Calculated properties

* gaseous Ru(allyl)I(CO), name: (allyl)(carbonyl)iodoruthenium: binary-encounter-Bethe (BEB) theory on G0W0 levels//ωB97X-D3(BJ) (remark: not checked against measurements) peak total electron-impact ionization cross section 22.6 Å², electron energy at the peak of the ionization cross section 70 eV
* surface reaction NH3(ads) + I(ads) → NH2(ads) + HI(ads) on Mo(321) bearing 6.3 preadsorbed I per nm², 1.11 nm² of surface per periodic cell: harmonic transition-state theory on optB88-vdW//rev-vdW-DF2 (remark: the same calculation in rev-vdW-DF2 missed its lab check on clean surfaces' barriers) log10 of the forward rate constant in s⁻¹ (200 °C, per site at unit coverages) -7.8, log10 of the forward rate constant in s⁻¹ (300 °C, per site at unit coverages) -4.3, log10 of the forward rate constant in s⁻¹ (400 °C, per site at unit coverages) -1.8
* bare β-Si3N4(0001), reaction Ti(NMe2)3* → Ti(NMe2)2* + NMe2* (further dissociation; following Ti(NMe2)4 → Ti(NMe2)3* + NMe2*; the grafted Ti is bonded to three N of the surface), 1.50 nm² cell: RPBE//r2SCAN+rVV10 (remark: not checked against measurements; the saddle may be that of another motion) activation barrier (from the start of the path) 0.65 eV, reverse barrier 0.01 eV
* OH-terminated α-cristobalite SiO2(101) with 4.9 single Si-OH groups per nm², band of the antisymmetric Si-O stretch of O bonded to C and Si (mixed with the O-C stretch of CH3 bonded to O; 2 modes per cell) at the reacting site after the step O-H* + Si(nPr)(OMe)3 → O-Si(OMe)3* + C3H8, cell covering 1.6 square nanometres: rev-vdW-DF2 (remark: the product may have lower forms) mean length of the stretching bonds 1.637 Å
* TiSi (space group Pnma), Y migration by the vacancy mechanism, on Ti's site, paired with a vacancy of Ti, axes b < c < a: RPBE on r2SCAN geometries (remark: not checked against measurements; activation energies built on it missed their lab check) migration barrier (along [010]) 3.13 eV, upper bound on the migration barrier (in all three dimensions) 3.58 eV, top of the highest hop in which the guest moves (above the lowest guest-vacancy pair) 2.78 eV
* the product complex of the gas-phase protolysis Al(CH3)2Cl + HBr → Al(CH3)2Br + HCl, singlet: ωB97X-D3(BJ) Al-Cl distance (bond that the reaction breaks) 2.63 Å, Al-Cl Mayer bond order (bond that the reaction breaks) 0.31, H-Br distance (bond that the reaction breaks) 2.68 Å, H-Br Mayer bond order (bond that the reaction breaks) 0.04, Al-Br distance (bond that the reaction forms) 2.31 Å, Al-Br Mayer bond order (bond that the reaction forms) 0.99
* the reaction MoO2Br2* → MoOBr2* + O* on Si-terminated tetragonal MoSi2(112) precovered with 12.1 O per nm², 1.24 nm² cell: harmonic transition-state theory on r2SCAN+rVV10//rev-vdW-DF2 (remark: the same calculation in rev-vdW-DF2 missed its lab check on clean surfaces' barriers; the surface itself rearranges; the layer rearranges into a higher form than its reference, and a lower one may exist; it may split as it lands; the layer has a lower arrangement that the search missed; may include a further rebuilding of the surface; only an estimate, as no saddle converged; may be too fast, as any rise to the separated fragments isn't counted) log10 of the forward rate constant in s⁻¹ (200 °C) 0.0, log10 of the forward rate constant in s⁻¹ (300 °C) 2.1, log10 of the forward rate constant in s⁻¹ (400 °C) 3.5
* Te on Si's site near the interface of pseudomorphic Si0.75Ge0.25 on Si(001), 2.0 Å into the Si from interface 1, at a site bonded to 4 Si: HSE06 (remark: one site in one model; this method missed its lab check) vertical level above valence band of Si0.75Ge0.25 (charge +2 to +1) 0.51 eV, relaxation energy after the vertical transition (charge +2 to +1) 0.03 eV, vertical level above valence band of Si0.75Ge0.25 (charge +1 to +2) 0.45 eV, relaxation energy after the vertical transition (charge +1 to +2) 0.03 eV, mass-weighted displacement ΔQ between the charge states (+2/+1) 0.6 amu^½ Å
* H out-diffusion at Si-terminated Mo3Si(110), initial state: most stable site 2.15–4.3 Å deep, final state: most stable subsurface site down to 2.15 Å, moving atom: the most weakly adsorbed of 7 H per cell (10.3 nm⁻²), others remain adsorbed: BEEF-vdW on rescaled rev-vdW-DF2 geometries (remark: not checked against measurements) overall barrier (without zero-point energy) 0.34 eV
* Ir (space group #225), randomly placed Ga atoms on Ir sites, 12.0 defects per 100 lattice sites, static lattice, directionally averaged: LDA + Kubo-Greenwood on PBEsol geometries residual resistivity 50.6 μΩ cm, residual resistivity per defect concentration 4.2 μΩ cm per % of sites
* V_O near the amorphous-Al2O3/SnO(001) interface, 2.8-Å depth into SnO relative to interface 2, bonded to 4 Sn atoms: HISS (remark: one site in one model; not converged with the cell's size; the same calculation in HSE06 missed its lab check) effective correlation energy U (charge +1) 0.14 eV
* W (space group #229), vacancy-assisted Rh migration, substitutional on the W site, paired with V_W: RPBE on r2SCAN geometries (remark: the same calculation in r2SCAN missed its lab check on differences between solutes) activation energy of diffusion with equilibrium vacancies 4.29 eV, activation energy of diffusion at a fixed vacancy concentration 1.05 eV
* dissociation of adsorbed SiHI2 into SiHI* and I* on the Ru/Si-terminated (110) surface of CsCl-type RuSi at an extra Si precoverage of 14.4 nm⁻², 0.97 nm² of surface per periodic cell: rev-vdW-DF2 (remark: not checked against measurements; the surface itself rearranges) reaction energy (each species adsorbed separately) -0.24 eV
* gaseous SnI, name: tin monoiodide: binary-encounter-Bethe (BEB) theory on G0W0 levels//ωB97X-D3(BJ) (remark: not checked against measurements) total electron-impact ionization cross section at 50 eV 11.2 Å², total electron-impact ionization cross section at 70 eV 10.6 Å², total electron-impact ionization cross section at 100 eV 9.35 Å², total electron-impact ionization cross section at 200 eV 6.50 Å², total electron-impact ionization cross section at 500 eV 3.45 Å², total electron-impact ionization cross section at 1000 eV 2.01 Å²
* amorphous oxide of In and Zn in the atomic ratio 1:5, O atom (neighbours Zn at 1.98 Å (which has 4 O), Zn at 1.98 Å (5 O), Zn at 2.10 Å (4 O), In at 2.22 Å (5 O)), pristine structure from quench run 1, 1 eV line broadening, absolute energy scale set by the measured peak of ZnO: LAK with a full core hole on r2SCAN geometries (remark: not checked against measurements; a learned potential made the glass) peak cross-section of the O K-edge absorption (1st of 3 peaks) 1.14 Mb, peak cross-section of the O K-edge absorption (2nd of 3 peaks) 0.50 Mb, peak cross-section of the O K-edge absorption (3rd of 3 peaks) 0.53 Mb
* bare AlN(10-10), etch step NF3(g) → 3 F (each on 1 Al) + N (on 1 Al and 1 N), with the surface's Al-N formed, and Al-N, Al-N and Al-N parted (NF3 breaking its N-F bond), 0.93 nm² cell: r2SCAN+rVV10 (remark: not checked against measurements; crowded by its periodic images; no saddle was found; the barrier from the intact adsorbed state is unknown) activation barrier (from the start of the path) 0.00 eV
* Fe (space group Im-3m), cleavage through a sheet of Sn on Fe sites in the (100) plane, 3.22 Sn per nm² or 1 per 4 primitive cells of the plane, neutral cell, cut between atomic planes 1.39 Å apart: PBEsol traction (at a rigid opening of 0.25 Å) 23.8 GPa, traction (at a rigid opening of 0.45 Å) 32.1 GPa, traction (at a rigid opening of 0.59 Å) 33.6 GPa, traction (at a rigid opening of 0.65 Å) 33.3 GPa, traction (at a rigid opening of 0.9 Å) 27.7 GPa, traction (at a rigid opening of 1.4 Å) 17.9 GPa
* amorphous GeSe2, reaction Ge-Se + H2S → Ge-SH + H-Se of one molecule with one Ge-Se bond, at one 2.44 Å bond picked for a low transition state, with the attacked Ge bonded to 2 Se, and the leaving Se to 2 Ge at an angle of 94° to the bond: transition-state theory on r2SCAN+rVV10 (remark: not checked against measurements; a learned potential made the glass; the attacked bond doesn't fully break; no tunnelling or back reaction) log10 of the prefactor in s⁻¹ (including the zero-point term, 900 °C) 12.9
* initially bare TiN(100), then modified (N replaced by 3 Cl: 1.4 per nm²), recoil ejection of TiCl from the surface, kick along the outward normal to the group TiCl as a whole with ligands that it shared with its neighbours, which has 4 Ti-N and 3 Cl-Ti bonds to the surface and whose Ti lies 2.53 Å below the highest atom, 0.71 nm² cell at 0 K, one trajectory after a recoil of 9.946 eV, the departing fragment being the kicked atoms with any ligands that hung on them, less any that have broken away: r2SCAN molecular dynamics force pulling the departing fragment back (at 12.54 fs) 3.22 eV/Å, force pulling the departing fragment back (at 22.66 fs) 2.43 eV/Å, force pulling the departing fragment back (at 36.06 fs) 2.72 eV/Å, force pulling the departing fragment back (at 51.05 fs) 2.04 eV/Å, force pulling the departing fragment back (at 66.98 fs) 1.18 eV/Å, force pulling the departing fragment back (at 83.24 fs) 0.71 eV/Å
* intermetallic Al3Ti (space group #139), free-standing 2.28 nm thick (112) film, D0₂₂ structure, 10 atomic layers, 300 K, current along [1-10]: RPBE on rescaled r2SCAN geometries (remark: not checked against measurements; functionals differ widely on its moments) ballistic conductance per width (Fermi level shifted by -0.2 eV) 10.2 G₀/nm, ballistic conductance per width (Fermi level shifted by -0.1 eV) 9.75 G₀/nm, ballistic conductance per width (Fermi level shifted by +0.1 eV) 8.16 G₀/nm, ballistic conductance per width (Fermi level shifted by +0.2 eV) 8.38 G₀/nm
* LiNbO3 (space group R3c), LiNbO3-type structure, in biaxial tension in (11-20), equal strains in the plane, free along its normal: r2SCAN distance between the Li-O neighbours that the load stretches most (at 0% biaxial strain) 2.049 Å, distance between the Li-O neighbours that the load stretches most (at 0.8% biaxial strain) 2.071 Å, distance between the Li-O neighbours that the load stretches most (at 2% biaxial strain) 2.104 Å, distance between the Li-O neighbours that the load stretches most (at 4% biaxial strain) 2.198 Å, distance between the Li-O neighbours that the load stretches most (at 6% biaxial strain) 2.359 Å
* amorphous oxide of In and Zn in the atomic ratio 2:1, O atom (neighbours In at 2.05 Å (which has 5 O), Zn at 2.05 Å (4 O), In at 2.08 Å (5 O); 2.72 Å from the defect) at an O vacancy with one H 3.7 Å away (charge -1; as H on metal; the missing O was bonded to 1 In and 2 Zn; the metals nearest to the vacant site are Zn at 1.7 Å, In at 1.8 Å, Zn at 1.8 Å, Zn at 3.0 Å and In at 3.4 Å): LAK ΔSCF on r2SCAN geometries (remark: not checked against measurements; a learned potential made the glass; it may ionize in a larger cell; metals trap two of the electrons, and in HSE06 such forms are almost never as stable as charge +1; without the cell's charged background, about 0.2 eV higher per unit of positive charge) core-level O 1s binding-energy shift (relative to its element's mean in the defect-free film) -0.32 eV
* hydroxylated α-Al2O3(0001) termination with 15.3 μ-OH/nm², C atom (in a molecule with no bond to the surface; bonded to 3 H and C; one of 6 alike) of intact adsorbed Ir(acac)3, adsorption density 0.73 nm⁻²: r2SCAN ΔSCF on r2SCAN+rVV10 geometries (remark: not checked against measurements) core-level C 1s binding-energy shift (relative to C bonded to 3 H and C in gaseous Ir(acac)3) -0.84 eV, initial-state part of the C 1s shift (relative to C bonded to 3 H and C in gaseous Ir(acac)3) 0.00 eV, final-state (screening) part of the C 1s shift (relative to C bonded to 3 H and C in gaseous Ir(acac)3) -0.84 eV
* F out-diffusion at Si-terminated IrSi(011), b < a < c, F adlayer at 5.1 nm⁻² (4/cell), most weakly held adatom, most stable subsurface site (≤ 2.15 Å) to most stable surface site, coadsorbed atoms left on the surface: r2SCAN+rVV10 on rescaled rev-vdW-DF2 geometries (remark: not checked against measurements; a host atom moved far off its site; a lower route may have been missed) overall barrier (without zero-point energy) 1.85 eV
* amorphous In-Ga oxide (In:Ga = 2:1), In atom (neighbours O at 2.11, 2.12, 2.16, 2.19, 2.29 and 2.35 Å; nearest metal Ga at 3.05 Å; 2.94 Å from the defect) at interstitial H (charge +1; as a hydroxyl; nearest metals Ga at 2.4 Å, Ga at 2.4 Å, Ga at 2.4 Å, In at 2.8 Å and In at 2.9 Å): r2SCAN (remark: not checked against measurements; a learned potential made the glass; without the cell's charged background, about 0.2 eV higher per unit of positive charge; with the core hole its sign may differ) initial-state In 1s binding-energy shift (relative to its element's mean in the defect-free film) 0.17 eV, initial-state In 1s binding-energy shift (relative to the same atom without the defect) 0.42 eV
* MgO (magnesium oxide) (space group #225), Zr substitutional on Mg (ZrMg), +1 charge state with 1 unpaired e⁻: r2SCAN distance from Zr to O (the 2 nearest O) 2.11 Å, stretching force constant between Zr and O (the 2 nearest O) 7.2 eV/Å², distance from Zr to O (the 3rd to 6th nearest O) 2.19 Å, stretching force constant between Zr and O (the 3rd to 6th nearest O) 7.1 eV/Å²
* Ta2AlC (tantalum aluminum carbide) (space group #194), Os substitutional on Al (OsAl): PBEsol on r2SCAN geometries (remark: not checked against measurements) solution energy (against bulk Os and bulk Al) 1.25 eV
* H-modified Si(100) (1.7 H atoms/nm² added to the clean p(2×2) buckled-dimer surface), recoil ejection of SiH from the surface, single 9.505 eV recoil event, entire SiH fragment knocked perpendicularly away from the surface, initially held by 3 Si–Si bonds with its Si atom 1.38 Å lower than the highest atom, lateral cell area 1.18 nm², 0 K: r2SCAN molecular dynamics rise of the SiH (at 6.91 fs) 0.54 Å, rise of the SiH (at 14.36 fs) 1.06 Å, rise of the SiH (at 23.42 fs) 1.58 Å, rise of the SiH (at 32.84 fs) 2.03 Å, rise of the SiH (at 44.25 fs) 2.50 Å, rise of the SiH (at 58.58 fs) 3.02 Å
* amorphous 1:4:1 indium-gallium-zinc oxide, O atom (bonded to 1 In, 1 Ga and 1 Zn at 1.83 to 2.05 Å), undefected host, quenched structure no. 8: r2SCAN (remark: such values missed their lab check; a learned potential made the glass) quadrupole coupling C_Q of ¹⁷O 4.90 MHz, field-gradient asymmetry η 0.84
* H-occupied O vacancy in amorphous In-Sc oxide with In:Sc = 5:1: HSE06 (remark: a learned potential made the glass; not checked against measurements; the RPA puts such levels lower in energy; some of its traps are shallow in r2SCAN, and may ionise in a larger cell; leaves out sites that trap nothing; at some sites another trap is over 1 eV lower) standard deviation over sites of the transition level (+1/-1) 0.34 eV, standard deviation over sites of the transition level (+1/-1, after any downhill hop at each charge) 0.10 eV
* single Cu atom adsorbed on Re(0001): PBEsol (remark: the same calculation in r2SCAN+rVV10 missed its lab check on barriers) hopping diffusion barrier in the easiest direction 0.201 eV
* intermetallic TiAl (space group #123), L10, [001] uniaxial tension superposed on 2 GPa hydrostatic tension, other stresses relaxed, stress and strain zeroed at the hydrostatic state: r2SCAN lowest phonon frequency (over a small supercell's wavevectors without the translations, negative if imaginary, at 2.5% tensile strain) 2.22 THz